| Crystal | Space group | Case | Method | Remark | Result |
|---|---|---|---|---|---|
| PbSnSeTe | R3m | - | PBEsol | - | heat of formation -0.40 eV per atom |
| CoAlO3 | R-3 | at 6 GPa | PBEsol | doubtful | average high-frequency dielectric constant 7.817; zero-frequency electronic refractive index (directional average) 2.796 |